HSE06 hybrid DFT gives a neutral vacant Ag site (next to 6 Ag, 3 In and 5 Mg) in orthorhombic intermetallic Mg2Ag3In (Cmmm) (pure-element reservoirs, 36-atom supercell) (remark: doubtful: it includes the strain energy of another functional's geometry) a formation energy of 0.5 eV.
AM05 gives a neutral H interstitial in Pb2AsI (R3m) (28-atom cell, from the pure elements) (remark: doubtful: it includes the strain energy of another functional's geometry) a formation energy of 0.5 eV.
PET-OMat-S (machine-learned potential) gives a neutral Zr vacancy in ZrCrB (P4/nmm) (24-atom cell, from the pure elements) a formation energy of 4.0 eV.
GGA-PBEsol predicts that a neutral Zr-on-Ag antisite (site 2 of 2) in triclinic Cs2Ag2ZrS3Se (P1) (pure-element reservoirs, 36-atom supercell) has a formation energy of 0.0 eV.
HSE06 hybrid DFT gives a neutral Sb-on-Ti antisite in TiNi9Sb2 (P4/mmm) (48-atom cell, from the pure elements) (remark: doubtful: it includes the strain energy of another functional's geometry) a formation energy of 1.2 eV.
BEEF-vdW predicts that a neutral H interstitial in TiIrGe (Pnma) (24-atom cell, from the pure elements) (remark: doubtful: it includes the strain energy of another functional's geometry) has a formation energy of 0.5 eV.
HSE06 hybrid DFT gives a neutral Te-on-Be antisite in trigonal magnesium beryllium cadmium telluride (Mg2BeCd3Te6) (P3m1) (pure-element reservoirs, 48-atom supercell) a formation energy of 1.5 eV.
DFT-LDA predicts that a neutral Co-on-Sn antisite in Zr3CoAl3Sn2 (P31m) (27-atom cell, from the pure elements) (remark: doubtful: it includes the strain energy of another functional's geometry) has a formation energy of 0.6 eV.
r2SCAN+rVV10 gives a neutral Ni vacancy in CaPdNiAl5 (Imm2) (32-atom cell, from the pure elements) (remark: doubtful: it includes the strain energy of another functional's geometry) a formation energy of 2.0 eV.
r2SCAN+SOC predicts that a neutral Ta-on-W antisite in monoclinic zirconium tantalum tungsten carbide (Zr2TaWC4) (P2/m) (pure-element reservoirs, 32-atom supercell) (remark: doubtful: it includes the strain energy of another functional's geometry) has a formation energy of -1.7 eV.
SevenNet-0 (machine-learned potential) predicts that a neutral Ag-on-Se antisite in Ag3AsSe4 (P-43m) (32-atom cell, from the pure elements) has a formation energy of 0.6 eV.
OFR2 gives a neutral vacant Ru site (14-fold site) in tetragonal Ru3GeSi2 (P4/mmm) (pure-element reservoirs, 24-atom supercell) (remark: doubtful: it includes the strain energy of another functional's geometry) a formation energy of 1.8 eV.
PET-OMAD-S (machine-learned potential) gives a neutral vacant Hf site (site 1 of 4) in triclinic hafnium zirconium nitride (Hf7ZrN8) (P-1) (pure-element reservoirs, 32-atom supercell) a formation energy of 2.3 eV.
SevenNet-l3i5 (machine-learned potential) gives a neutral vacant Ru site in tetragonal intermetallic Hf2RuZn (P4/mmm) (pure-element reservoirs, 32-atom supercell) a formation energy of 2.6 eV.
SevenNet-l3i5 (machine-learned potential) predicts that a neutral O vacancy (next to 1 Hf and 2 Nb) in HfNb2TiO8 (C2) (36-atom cell, from the pure elements) (remark: doubtful: this method may have relaxed the cell to another structure than the given one) has a formation energy of 5.1 eV.
r2SCAN meta-GGA predicts that a neutral vacant Co site (site 1 of 2) in monoclinic iron cobalt nickel boride (FeCoNiB3) (Pm) (pure-element reservoirs, 48-atom supercell) (remark: doubtful) has a formation energy of 1.4 eV.
r2SCAN+SOC gives a neutral Sn self-interstitial in tetragonal intermetallic Mg4GaSn3 (P4/mmm) (pure-element reservoirs, 32-atom supercell) (remark: doubtful: it includes the strain energy of another functional's geometry) a formation energy of 0.8 eV.
optPBE-vdW predicts that a neutral N-on-Si antisite in tetragonal CaRhSiN (P4/nmm) (pure-element reservoirs, 32-atom supercell) (remark: doubtful: it includes the strain energy of another functional's geometry) has a formation energy of 3.0 eV.
r2SCAN meta-GGA predicts that a neutral vacant Te site (site 4 of 9) in trigonal InSb5Te9 (P3m1) (pure-element reservoirs, 45-atom supercell) (remark: doubtful: it includes the strain energy of another functional's geometry) has a formation energy of 1.4 eV.
GGA-PBEsol gives a neutral vacant Al site in trigonal scandium indium aluminum nitride (Sc3InAl2N6) (P-3m1) (pure-element reservoirs, 48-atom supercell) (remark: doubtful) a formation energy of 7.9 eV.
r2SCAN+D3(BJ) gives a neutral Cl self-interstitial in trigonal La2H2Cl3I (P3m1) (pure-element reservoirs, 32-atom supercell) a formation energy of 1.4 eV.
HSE06 hybrid DFT predicts that a neutral W-on-Se antisite (site 1 of 4) in orthorhombic niobium tungsten rhenium selenide (NbW2ReSe8) (Imm2) (pure-element reservoirs, 24-atom supercell) (remark: doubtful: it includes the strain energy of another functional's geometry) has a formation energy of 6.5 eV.
HSE06 hybrid DFT gives a neutral Nb vacancy in Nb2Ni3Si (P63/mmc) (36-atom cell, from the pure elements) (remark: doubtful: it includes the strain energy of another functional's geometry) a formation energy of 1.4 eV.
r2SCAN meta-GGA predicts that a neutral vacant Y site in trigonal intermetallic Mg3Y3PtPd2 (P31m) (pure-element reservoirs, 54-atom supercell) has a formation energy of 2.7 eV.